an O vacancy with added F near the interface of amorphous HfO2 on amorphous InGa3Zn2O8, 0.7 Å into the amorphous InGa3Zn2O8 from interface 1 by HSE06 (remark: one site in one model; shallow levels aren't counted) → equilibrium charge state over the entire bandgap of amorphous InGa3Zn2O8 1 e